First-principles data

According to RPBE on rescaled rev-vdW-DF2 geometries, interstitial Si in the subsurface of Al-terminated Al3Ti(110) (1.4 Si atoms/nm², most stable site 2.15 to 5 Å deep) (remark: the same calculation in rev-vdW-DF2 missed its lab check on pure metals; metastable, as a structure with a displaced host atom lies over 1 eV lower; reference state: metastable, as a structure with a displaced host atom lies lower) has an E − E(Si on surface) of 1.41 eV.